DFT results

Within PBEsol+DMFT, V substituting for Nb in TaNbC (space group P3m1) (16.7% V) is found to have a maximum dynamically screened moment of a d shell in the paramagnetic state of 0.138 μ_B and a largest instantaneous d-electron local moment of 1.795 μ_B.
Pt6CuAgZn (space group Fmm2) was studied in r2SCAN+SOC (remark: doubtful: it includes the strain energy of another functional's geometry), where its ΔE_mix vs. Fmmm Pt6Cu2Zn and Fmmm Pt6Ag2Zn equals 16.34 meV/atom.
Within r²SCAN, the (110) surface of NiVO4 (space group C2/c) (13.6 Å film) is found to have a surface energy per unit area of 0.79 J/m².
a (110)-oriented Sc2Cu2Sn surface (space group Cmmm) (15.8 Å slab) was studied in HSE06, where its work function Φ equals 3.26 eV.
a (11-20)-oriented HfZrAsP surface (space group R3m) (5.5 Å slab) was studied in r²SCAN, where its mean NN distance equals 2.541 angstrom, its height difference between the highest and lowest nuclei in the film equals 4.009 angstrom and its smallest interatomic separation equals 2.438 angstrom.
The neutral point defect H_i in Pb3Sn2S5 (space group Immm) (relative to the pure elements, supercell of 30 atoms) was studied in r2SCAN+SOC (remark: doubtful: it includes the strain energy of another functional's geometry), where its E_form equals 1.17 eV.
Within HSE06, a (11-20)-oriented Li2BaCaP2 surface (space group P-3m1) (6.6 Å slab) is found to have an ionization potential (IP) of 3.70 eV.
Mn3FeZn2Al2 (space group Fmmm) was studied in PET-OMat-S (machine-learned potential), where its shear sound speed (polycrystalline) equals 3.270 km s⁻¹ and its ΘD (elastic) equals 458.1 K.